[r2SCAN] tetragonal Cu₂MgTiS₄ in No. 111: B0 = 36 GPa
[r2SCAN+DMFT at 600 K with a fixed double counting, paramagnetic, with an assumed rate for phonons] tetragonal BaRu₂Sb₂ in No. 139, double counting: fixed, bands: r2scan, kelvin: 600 (remark: with mostly assumed scattering): dc resistivity ρ at T = 600 K (DMFT) = 77 μΩ·cm, DFT+DMFT thermopower S(600 K) = -6 μV K⁻¹
[r2SCAN] tetragonal HfGa₂Al in No. 123: V/N = 17 Å3/atom
[the Bethe-Salpeter equation for an X-ray absorption spectrum (on r2SCAN's bands)] orthorhombic (NO₂)BiF₆ in No. 65: O K-edge XANES first-peak cross section (BSE) = 7.66 Mb